Computed values

a-HfO2 with a surface OH coverage of 6.7 per nm², reaction C4H12NOSi* + H2O → C4H13NOSi + OH* at a full inhibitor layer of bis(dimethylamino)dimethylsilane (bound by SiMe2(NMe2)2 + H* → SiC4H12N* + C2H7N; 1.7 per nm²), 1.19 nm² cell, gas at 10 Pa by transition-state theory on optB88-vdW//r2SCAN+rVV10 (remark: r2SCAN+rVV10 missed its lab check on layers' densities and losses; one patch of a glass that a learned potential made) → log10 of the net rate per site in s⁻¹ at 150 °C, for this reaction in the absence of competing ones -5.8, log10 of the net rate per site in s⁻¹ at 250 °C, for this reaction in the absence of competing ones -3.3, log10 of the net rate per site in s⁻¹ at 350 °C, for this reaction in the absence of competing ones -1.6, log10 of the net rate per site in s⁻¹ at 450 °C, for this reaction in the absence of competing ones -0.4